Simulation summary

| crystal | system | functional | remark | C_Q(¹⁷O) [MHz] |
|---|---|---|---|---|
| low-density a-InGaZnO4 (ρ = 5.24 g/cm³) | O atom (bonded to 2 Ga and 1 Zn; 2.99 Å from the defect) at an O vacancy (charge +2; the missing O was bonded to 2 In and 2 Zn; nearest metals In at 2.0 Å, Zn at 2.2 Å, Zn at 2.3 Å, Ga at 3.4 Å and Ga at 3.8 Å) | HSE06 on r²SCAN geometries | such values missed their lab check; a learned potential made the glass; includes a lasting rearrangement of the glass | 4.13 |